Calculated properties

At the HSE level, half-Heusler FeZrTe shows a theoretical band gap of 1.79 eV.
According to r²SCAN, Pt12Si5 (space group No. 85) has a shear modulus of 46 GPa and a Young's modulus of 129 GPa.
At the r2SCAN+rVV10 level, PbHgS2 (space group No. 166) shows a formation energy of -0.37 eV/atom.
At the G0W0@r2SCAN, before the exciton level, HgSc2HfS6 (space group No. 12) shows a theoretical band gap by G0W0, before the exciton of 2.77 eV.
According to r²SCAN, HfPt4 (space group No. 83) has a density of 19.97 g/cm³, an energy above competing phases of 24 meV/atom, a cohesive energy of 6.73 eV/atom and a states at Fermi level of 0.62 per eV per atom.
At the r²SCAN level, Nd2Rh2Al (space group No. 71) (remark: 4f moments left out) shows a net magnetic moment of 0.00 μB/atom.
According to r²SCAN, Tl2Ba3Mo3Re2O20 (space group No. 88) has a net magnetic moment of 0.00 μB/atom.
According to HSE06, with the vacuum from r2SCAN+rVV10, a (001)-oriented surface of VO(AsO4) (space group No. 85) has an electron affinity by HSE06 at the most stable face of 6.24 eV.
At the r²SCAN level, RhCu12Ga3 (space group No. 25) shows a volume of 12.1 Å³/atom.
At the r²SCAN level, AlHfF7 (space group No. 14) shows a theoretical least direct gap of 7.37 eV.
According to r²SCAN, Re5CN (space group No. 187) (rich: N) has a surface energy of the lowest termination of the easiest face at the N-rich limit of 1.46 J/m².
At the r2SCAN+rVV10 level, a (01-12)-oriented surface of Hg3(BF4)2ClF3 (space group No. 148) (remark: about 0.6 eV more on a face of like energy) shows a semilocal ionisation energy of 8.73 eV and a semilocal electron affinity of 6.00 eV.
Measurements on Al (Fm-3m) find a cohesive energy of 3.42 eV per atom (sublimation energy). Measurements on Al (fcc, Fm-3m) find a density of 2.7 g/cm³. According to r²SCAN, Al (space group No. 194) has a density of 2.81 g/cm³, an energy above competing phases of 5 meV/atom, a cohesive energy of 3.59 eV/atom and a states at Fermi level of 0.34 per eV per atom.
According to r²SCAN, KZr2TiN4 (space group No. 166) has a density of 5.22 g/cm³, an energy above competing phases of 80 meV/atom, a cohesive energy of 6.07 eV/atom and a states at Fermi level of 0.29 per eV per atom.
According to r2SCAN+rVV10, a (110)-oriented surface of Cs6SiTeF8 (space group No. 225) (remark: the crystal distorts in a learned potential) has a semilocal ionisation energy of 2.07 eV and a semilocal electron affinity of -1.00 eV.
According to HSEsol, Cu16CdBe7SnSi7Te32 (space group No. 8) has a net magnetic moment of 0.00 μB/atom.
In the lab, Mg2SiO4 (Pnma) shows a band gap of 8.8 eV (forsterite). At the G0W0@r2SCAN level, forsterite (Mg2SiO4) shows a theoretical band gap by G0W0 of 8.50 eV.
According to r²SCAN, the (150) surface of SrCu2Si (space group Cmcm) has a work function of 3.24 eV.
At the r2SCANh level, RbTl3Sr8BiNb11O40 (space group Pm) shows a theoretical band gap of 3.26 eV.
At the the study of adsorption in HSE06+D4 (starting from r2SCAN's structures) level, a (001)-oriented surface of CeZnMoO6 (space group No. 18) (slab: large) shows an adsorption energy of OH by HSE06+D4 of 2.29 eV.
According to r²SCAN, Hf4C2S3 (space group No. 160) has a net magnetic moment of 0.00 μB/atom.
According to r2SCAN+D4, Hf2N3H2 (space group No. 194) has a density of 9.20 g/cm³, an energy above competing phases of 184 meV/atom and a states at Fermi level of 0.15 per eV per atom.
According to r²SCAN, MnFe (space group Pm-3m) has a net magnetic moment of 0.00 μB/atom.
According to r²SCAN, a (010)-oriented surface of OsGaAl (space group No. 43) has a surface energy of 2.07 J/m2.
At the HSE level, ScGa3O6 (space group No. 8) shows a theoretical band gap of 4.57 eV.
According to r²SCAN, Sc5Se4S (space group I4/m) has a formation energy of -1.87 eV/atom.
At the r2SCAN+rVV10 level, AcSCl (space group R-3m) shows a density of 5.58 g/cm³, an energy above competing phases of 0 meV/atom and a cohesive energy of 5.48 eV/atom.
At the r²SCAN level, the (211) surface of Pt3AgSn6 (space group I4/mmm) shows a surface energy of 0.53 J/m2.
At the r²SCAN level, TiCoAs (space group No. 62) shows a theoretical band gap of 0.00 eV.
At the r²SCAN level, Sr4Bi2Se (space group No. 55) shows a volume of 39.2 Å³/atom.
At the r2SCAN+U level, K2CoTe3O12 (space group No. 166) shows a shear modulus of 80 GPa and a Young's modulus of 197 GPa.
At the r2SCAN+rVV10 level, Mg3Sc6Hf2Te16 (space group No. 160) shows a bulk modulus of 43 GPa.